Calculations on SrCaGe in F-43m with r2SCAN meta-GGA yield a length of lattice vector a of 7.424 angstrom, a density ρ of 3.252 g/cm³, an average distance from each atom to its closest neighbor of 3.214 angstrom and a minimum interatomic distance of 3.214 angstrom. With r2SCAN meta-GGA, we obtain for a neutral Ag-site vacancy (V_{Ag}) in Ag2CaS4Sn in #121 (32-atom simulation cell, with respect to the elemental phases) a defect formation enthalpy ΔH_f of 1.37 eV. With HSE06 hybrid DFT, we obtain for the (100) surface of W7Mo5 in C2/m (6.7 Å film) a calculated band gap E_g of 0.00 eV. With DFT (PBEsol), we obtain for a neutral Sb-site vacancy (V_{Sb}) (site 2 of 6) in AsGa6InSb6 in #1 (periodic cell with 42 atoms) a mean outward relaxation of the nearest neighbours around the defect of -0.608 angstrom and a largest host-atom relaxation distance of 2.051 angstrom.